1. hydroxyl-terminated α-Al₂O₃(0001) at a bridging OH coverage of 15.3 nm⁻², surface O atom (bonded to H and 2 Al, and to Hf of the adsorbate; donating 2 H bonds to O; level with the adsorbate-free surface's top heavy atom) beside the adsorbed product of the step O-Hf(NEtMe)3* + H2O → O-Hf(NEtMe)2(OH)* + HNEtMe (earlier: Hf(NEtMe)4 binds at O-H and loses NEtMe as HNEtMe), adsorption density 0.73 nm⁻²: HSE06 ΔSCF on r2SCAN+rVV10 geometries (remark: its lab check passed, but had no case like this; the product may have lower forms) O 1s binding energy (referenced to the vacuum level of the adsorbate-free surface, calibrated to one measured line) 535.61 eV, ΔBE(O 1s) vs. the substrate peak 1.46 eV
2. splitting of chemisorbed AlBrCl₂ into adsorbed AlBrCl and a chlorine adatom on Al-terminated Al₃Ti(110): RPBE//rev-vdW-DF2 activation energy (Ea) relative to the adsorbed reactant state 0.22 eV, transition-state energy relative to the gas-phase reactant -1.01 eV
3. t-phase (P42/nmc) Hf₀.₂₅Zr₀.₇₅O₂ with an uncompensated O-vacancy concentration of 3.12% of O sites, zero stress, one Zr₂₄Hf₈O₆₂ special quasirandom structure (SQS): r2SCAN (remark: the same calculation in r2SCAN+rVV10 missed its lab check) ΔE vs. Pca2_1 34.5 meV per formula unit
4. the gas-phase dissociative electron attachment e⁻ + InH2(NiPr2) → InH(NiPr2) + H⁻: PBE0-D3(BJ)//ωB97X-D3(BJ) (remark: not checked against measurements) Eth (thermochemical, 0 K) 2.31 eV
5. Si(OEt)4 adsorbed on bare monoclinic ZrO2(-111), intact molecule, surface coverage 0.75 nm^-2: RPBE-D3//r2SCAN+rVV10 (remark: not checked against measurements) Ead (negative values indicate attraction to the surface) -2.48 eV
6. WSi₂ (I4/mmm), vacancy-mediated Al diffusion, Si-site species + V_Si pair, chemical-potential range cut off by elemental precipitation or spontaneous vacancies, stability against other compounds not imposed: optB86b-vdW on r2SCAN geometries (remark: the same calculation in r2SCAN missed its lab check; may not be converged with the cell's size; diffusion in real samples may be far faster) W-rich activation energy for diffusion via equilibrium vacancies 2.23 eV, Si-rich activation energy for diffusion via equilibrium vacancies 2.69 eV
7. amorphous SiO₂ with 4.1 Si-CH₃ groups/nm², C atom (in a molecule with no bond to the surface; bonded to H, 2 C and Hf; one of 5 alike) of intact adsorbed HfCp(NMe2)3, adsorption density 0.69 nm⁻²: HSE06 ΔSCF on r2SCAN+rVV10 geometries (remark: not checked against measurements; one small patch, and a learned potential made the glass) C 1s XPS chemical shift vs. C bonded to H, 2 C and Hf in the free HfCp(NMe2)3 molecule -0.76 eV
8. Mo(C6H6) adsorbed on Si-terminated hexagonal MoSi2(10-11): RPBE//rev-vdW-DF2 (remark: the same calculation in rev-vdW-DF2 missed its lab check) E_form (ref. Mo(s), CH₄(g), H₂(g)) 6.53 eV
9. the reaction MoH2Cp2(g) + 5 N2H4(g) → Mo(s) + 10 HCN(g) + 11 H2(g): optB88-vdW//rev-vdW-DF2 (remark: this method missed its lab check, putting depositions too far uphill) electronic energy of reaction 9.77 eV, free energy change of the reaction at 200 °C, 1 bar of each gas -3.28 eV, free energy change of the reaction at 300 °C, 1 bar of each gas -5.40 eV, free energy change of the reaction at 400 °C, 1 bar of each gas -7.55 eV
10. gas-phase dissociation InHEt⁻ → InH⁻ + C2H5: ωB97M-V//ωB97X-D3(BJ) (remark: not checked against measurements) dissociation energy (T = 0 K) 1.95 eV
11. S/RuAl(110) with 12.0 S atoms nm⁻² adsorbed on the originally clean surface, reaction 1/2 S2(g) → S(surface), lateral cell area of 1.00 nm²: RPBE//r2SCAN+rVV10 (remark: r2SCAN+rVV10 missed its lab check; a rebuilt layer, which a real surface needn't reach; r2SCAN+rVV10's magnetism here may be an artefact) avg. reaction energy, zero to current coverage -1.68 eV, average ΔE of reaction over the coverage range from 8.0 per nm² to the present coverage -0.68 eV
12. amorphous In2O3, O atom (bonded to 3 In; 3.92 Å from the defect) at interstitial H (charge -1; as H on metal; nearest metals In at 2.0 Å, In at 2.0 Å, In at 2.6 Å, In at 2.8 Å and In at 3.4 Å): r2SCAN (remark: such values missed their lab check; a learned potential made the glass; usually not the lowest form at this charge) C_Q (e²qQ/h) of ¹⁷O 5.64 MHz, quadrupolar asymmetry 0.42
13. the aqueous cleavage of the Si-O bond of Si(OH)3-OSiH3 (a cluster model of SiO2) by water, 4 further explicit waters, in pure water, associative path: r2SCAN-D4/SMD//B3LYP-D4 (remark: this method missed its lab check) free energy of activation ΔG_act (25 °C, max. rise from reactants or any prior minimum) 69.5 kJ/mol, log10(k_Eyring/s⁻¹) per bond at 25 °C in pure water 0.6
14. amorphous Si3N4 with 4.3 NH2 and 4.3 NH per nm², reaction [C2H4S2]H* + HfCl4 → [C2H4S2]HfCl3* + HCl at a full inhibitor layer of 1,2-ethanedithiol (bound by ethanedithiol + NH2* → C2H5S2* + NH3; 3.4 per nm²), 1.16 nm² cell, gas at 10 Pa: transition-state theory on rev-vdW-DF2//r2SCAN+rVV10 (remark: not checked against measurements; its edge-sharing tetrahedra may be unusually reactive; one patch of a glass that a learned potential made; the reference layer relaxed to a lower form; the slab has a lower form; with estimated vibrations) Arrhenius activation energy at 250 °C, relative to the adsorbed state 1.04 eV, lg(k/s⁻¹) for the reaction starting from the adsorbed state, 250 °C 3.1, log kb (base 10, backward reaction, s⁻¹) at 250 °C 12.2, log10 of the reaction probability per impingement at T = 250 °C -4.7
15. cyclo[CH₂CH₂CH₂CH₂CH₂CH₂]* → cyclo[CH₂CH₂CH₂CH₂CH₂CH]* + H* on Ru(0001): r2SCAN+rVV10//rev-vdW-DF2 (remark: the same calculation in rev-vdW-DF2 missed its lab check) activation energy (Ea) relative to the adsorbed reactant state 0.65 eV, transition-state energy relative to the gas-phase reactant -0.25 eV
16. isolated neutral Fe–Sn diatomic system, lowest electronic state found, relative to the separated-atom limit: scalar-relativistic MP2 (remark: not checked against measurements; less sure, as one determinant describes the pair poorly) interaction potential at an internuclear distance of 0.9 Å 243.8 eV, interaction potential at an internuclear distance of 1.2 Å 65.64 eV, interaction potential at an internuclear distance of 1.3 Å 39.87 eV, interaction potential at an internuclear distance of 1.5 Å 17.23 eV, interaction potential at an internuclear distance of 1.8 Å 3.862 eV